DFT results

At the optB88-vdW//rev-vdW-DF2 level, TaBr5 adsorbed on the Si-terminated TaSi2(10-12) surface pre-covered by 6.5 I nm⁻² (supercell area of 1.53 nm²) (remark: the same calculation in rev-vdW-DF2 missed its lab check on clean surfaces; the surface itself rearranges; an adsorbed state may be short-lived; the search may have missed a lower arrangement of the layer) shows an adsorption energy (negative if bound) of -0.76 eV. According to optB88-vdW//rev-vdW-DF2, SiH2I2 on Ni/Si-terminated NiSi(111) with 1.3 iPr-amd nm⁻² preadsorbed (1.54 nm² cell, iPr-amd: N,N'-diisopropylacetamidinate) (remark: the same calculation in rev-vdW-DF2 missed its lab check on clean surfaces; an adsorbed state may be short-lived) has an adsorption energy (negative if bound) of -0.81 eV.